According to DFT (PBEsol), diffusion of the pair of substitutional P and a vacancy on Ni sites along the Σ7 (321)[-111] symmetric tilt grain boundary in CsCl-type NiAl (remark: not checked against measurements) has a migration barrier (along [-111]) of 1.75 eV and a migration barrier (along [1-45]) of 1.75 eV.

At the optB86b-vdW on r2SCAN geometries level, Sn migration by the interstitial mechanism in Ti2AlN (P63/mmc) (remark: not checked against measurements) shows a migration barrier (within the (001) plane) of 1.21 eV, a upper bound on the migration barrier (in all three dimensions) of 12.45 eV and a solution energy at the highest saddle (against bulk Sn) of 3.38 eV.

According to r2SCAN meta-GGA, diffusion of interstitial He in zinc-blende GaAs (path: the lowest for long-range travel, charge 0) has a migration barrier of 0.69 eV.

At the r2SCAN meta-GGA level, vacancy-mediated migration of Be in TaB2 (P6/mmm) (Ta-site substitutional–vacancy pair, vacancy also on the Ta site) (remark: not checked against measurements; the ideal crystal is unstable in this method; activation energies built on it missed their lab check) shows a migration barrier (within the (001) plane) of 5.40 eV and a top of the highest hop in which the guest moves (above the lowest guest-vacancy pair) of 5.40 eV.

According to DFT (PBEsol), diffusion of the pair of substitutional P and a vacancy on Al sites in bulk θ-CuAl2 (remark: not checked against measurements) has a migration barrier of 0.83 eV.

According to r2SCAN meta-GGA, diffusion of the interstitial F along the coincidence interface of Al3Sc(111) with Ti-terminated TiN(111) (coincidence-site match of 1:4 surface cells, θ = 0°, TiN strain -3.4%, -3.4%) (remark: this method missed its lab check; an idealized interface) has a migration barrier (along [10-1]) of 0.91 eV, a migration barrier (along [-12-1]) of 0.91 eV, a migration barrier in the easiest direction minus the bulk's of 0.32 eV and a migration barrier in the easiest direction minus the bulk's, plus the segregation energy of -0.41 eV.

According to optB86b-vdW on r2SCAN geometries, vacancy-mediated migration of Pt in MoP (P-6m2) (Mo-site substitutional–vacancy pair, vacancy also on the Mo site) (remark: not checked against measurements; a structure wasn't relaxed in its final electronic state; a saddle isn't fully relaxed; an upper bound; activation energies built on it missed their lab check) has a migration barrier (within the (001) plane) of 3.75 eV, a upper bound on the migration barrier (in all three dimensions) of 5.33 eV and a top of the highest hop in which the guest moves (above the lowest guest-vacancy pair) of 0.66 eV.

At the RPBE on r2SCAN geometries level, vacancy-mediated migration of Sc in Ru (P6_3/mmc) (Ru-site substitutional–vacancy pair, vacancy also on the Ru site) (remark: not checked against measurements) shows a migration barrier (in all three dimensions) of 2.07 eV, a top of the highest hop in which the guest moves (above the lowest guest-vacancy pair) of 0.35 eV and a solute-vacancy binding energy (positive if they attract) of 0.37 eV.

At the r2SCAN meta-GGA level, vacancy-mediated migration of Rh in V2N (P-31m) (V-site substitutional–vacancy pair, vacancy also on the V site) (remark: not checked against measurements; activation energies built on it missed their lab check) shows a migration barrier (within the (001) plane) of 2.69 eV, a upper bound on the migration barrier (in all three dimensions) of 2.88 eV and a top of the highest hop in which the guest moves (above the lowest guest-vacancy pair) of 1.89 eV.

According to RPBE on r2SCAN geometries, vacancy-mediated migration of Re in MoSi2 (I4/mmm) (Mo-site substitutional–vacancy pair, vacancy also on the Mo site) (remark: not checked against measurements; a structure wasn't relaxed in its final electronic state; an upper bound; activation energies built on it missed their lab check) has a migration barrier (within the (001) plane) of 5.99 eV, a upper bound on the migration barrier (in all three dimensions) of 8.56 eV and a top of the highest hop in which the guest moves (above the lowest guest-vacancy pair) of 5.99 eV.

According to RPBE on r2SCAN geometries, diffusion of interstitial Os in TaC (Fm-3m) (remark: not checked against measurements) has a migration barrier (in all three dimensions) of 1.30 eV and a solution energy at the highest saddle (against bulk Os) of 11.10 eV.

At the RPBE on r2SCAN geometries level, diffusion of interstitial Be in W2C (P-31m) (remark: not checked against measurements) shows a migration barrier (within the (001) plane) of 2.02 eV, a migration barrier (in all three dimensions) of 2.56 eV and a solution energy at the highest saddle (against bulk Be) of 3.70 eV.

According to optB86b-vdW on r2SCAN geometries, diffusion of interstitial Pt in Mo2C (Pbcn) (lattice constants a < c < b) (remark: not checked against measurements; a lower, disordered structure isn't counted) has a migration barrier (along [001]) of 0.85 eV, a migration barrier (in all three dimensions) of 1.82 eV and a solution energy at the highest saddle (against bulk Pt) of 6.21 eV.

According to r2SCAN meta-GGA, diffusion of interstitial Sn in θ-Al2O3 (C2/m) (path: the lowest for long-range travel along one line, charge 0) (remark: not checked against measurements) has a migration barrier of 0.51 eV.

According to DFT (PBEsol), diffusion of the pair of substitutional O and a vacancy on N sites along the Σ3 (112)[1-10] symmetric tilt grain boundary in rock-salt TiN (remark: not checked against measurements) has a migration barrier (along [1-10]) of 2.67 eV, a migration barrier (along [11-1]) of 3.84 eV, a migration barrier in the easiest direction minus the bulk's of -0.69 eV and a migration barrier in the easiest direction minus the bulk's, plus the segregation energy of -1.83 eV.

At the PBEsol on r2SCAN geometries level, diffusion of interstitial Rh in HfN (Fm-3m) (remark: not checked against measurements) shows a migration barrier (in all three dimensions) of 0.73 eV, a solution energy at the highest saddle (against bulk Rh) of 9.30 eV, an energy of the true interstitial above the lowest form, where it takes a host atom's site of 0.52 eV and a migration barrier as a true interstitial, never resting on a host atom's site of 0.21 eV.